wurtzite GaP(11-20) (P63mc), film thickness 7.8 Å | DFT-PBEsol | VBM depth below vacuum: 5.59 eV [measured: GaP (F-43m): ionisation energy 6 eV (approximate)]
MoS2Te2W, isolated sheet | DFT-PBE | alloy formation energy referenced to the corresponding WMoS4 and WMoTe4 sheets: 10.41 meV/atom
MoS4W (P-6m2), Bi replacing W, substituted fraction x = 1/4 | PET-OMAD-S+D3(BJ) (machine-learned potential) | ΔE_sub: 6.27 eV
NbRu2Ti(110) (P4/mmm), film thickness 4.3 Å | DFT-PBE | work function Φ: 3.97 eV